Simulation summary

Crystal, Symmetry, Theory, Result
Li2CrO4, R-3, r2SCAN meta-GGA, band gap pressure coefficient 5.6 meV/GPa; calculated slope of Eg versus the natural logarithm of volume -0.28 eV; calculated hydrostatic deformation potential of the lowest direct gap (dE/d ln V) -0.34 eV; bulk modulus −V(∂P/∂V) 50.2 GPa
orthorhombic K2AlF5·H2O, Cmcm, r2SCAN meta-GGA, hole effective mass along a 15 m₀; hole mass along the b-axis 21 m₀; hole mass parallel to the c-axis 34 m₀